First-principles data

## BaAs2 (C2/c)
PET-OMat-S (machine-learned potential) results
remark: without LO-TO splitting
highest Γ-point phonon frequency: 128 1/cm

## wurtzite CdSe
PET-OMat-S (machine-learned potential) results
lowest q = 0 optical phonon frequency ν_opt (minus sign if imaginary): 37.34 1/cm